With r²SCAN+rVV10, we obtain for the reaction O-SnBr3* + H2O → O-SnBr2(OH)* + HBr (co-reactant's ligand exchange; following O-H* + SnBr4 → O-SnBr3* + HBr; the grafted Sn is bonded to one O of the surface) on α-cristobalite SiO₂(101) with a single-silanol surface concentration of 4.9 × 10¹⁴ cm⁻² (1.63 nm² supercell) (remark: this method missed its lab check on barriers) an activation barrier (from the adsorbed state) of 1.15 eV, a transition-state energy (relative to the separated reactants) of 0.11 eV, a reverse barrier (from the adsorbed products) of 0.07 eV and an overall barrier (largest rise from any state to a later one, desorption included) of 1.56 eV.
With RPBE//r²SCAN+rVV10, we obtain for the reaction CH3* → CH2* + H* (decomposition of an adsorbed fragment; the group's H moves to a surface Si atom that is bonded to its site, and its C atom bonds to a surface Si atom that is bonded to its site) at neighbouring atoms of two dimers in one row (Si-CH3 and Si-H) on otherwise clean Si(001)-2×1 (2.36 nm² cell) (remark: r2SCAN+rVV10 missed its lab check on barriers; a state with two lone dangling bonds may have a lower, spin-polarized form) an activation barrier of 1.82 eV and a reverse barrier of 1.41 eV.
With HSE06-D3(BJ)//r²SCAN+rVV10, we obtain for the reaction PH3(g) + Cl* → PH2* + HCl(g) (exchange with a surface group; the two bonds swap partners) at a surface Ge atom on Cl-covered Ge(001)-2×1 (2.56 nm² cell) (remark: not checked against measurements) an activation barrier (from the adsorbed state) of 0.44 eV, a transition-state energy (relative to the separated reactants) of 0.25 eV, a reverse barrier (from the adsorbed products) of 0.30 eV and an overall barrier (largest rise from any state to a later one, desorption included) of 0.44 eV.
Calculations on the etch step (*N)2(*NH)Si(NH2) + HCl(g) + H2O(g) → (*N)2(*NH)SiCl + H2O(g) + NH3(g) (HCl replacing NH2, with H2O as the proton's relay) on β-Si₃N₄(0001) with surface densities of 6.0 NH₂/nm² and 6.0 NH/nm² (1.50 nm² surface cell) with RPBE//r²SCAN+rVV10 (remark: r2SCAN+rVV10 missed its lab check on barriers; a higher saddle may lie on the way; the saddle covers only a later part of the step) yield an activation barrier (from the adsorbed state) of 2.00 eV and a transition-state energy (relative to the separated reactants) of 1.02 eV.
With RPBE//r²SCAN+rVV10, we obtain for the reaction SiH2Cl* → SiHCl* + H* (decomposition of an adsorbed fragment; the group's H moves to a surface Si atom that is three or more bonds from its site, and its Si atom bonds to a surface Si atom that is two bonds from its site) at the two atoms of one dimer (Ge-SiH2Cl and Ge-Cl) on Si(001)-(2×1), bare except at the reaction site (2.36 nm² surface cell) (remark: r2SCAN+rVV10 missed its lab check on barriers; a lower path may exist; may be too high, as neighbouring dimers tilt alike at a saddle; other bonds change too; the reference surface relaxed to a lower form) an activation barrier (largest rise from a minimum to a saddle) of 1.55 eV and a reverse barrier (largest rise from a minimum to a saddle) of 2.22 eV.